Computed values

## antifluorite K2S, 3 GPa
HSE06@PBE results
calculated band gap: 3.71 eV

## LiI in Fm-3m, -1% uniaxial strain along [001]
GW (G0W0@PBE) results
calculated band gap: 6.00 eV
expt.: unstrained LiI (Fm-3m): band gap 5.9 eV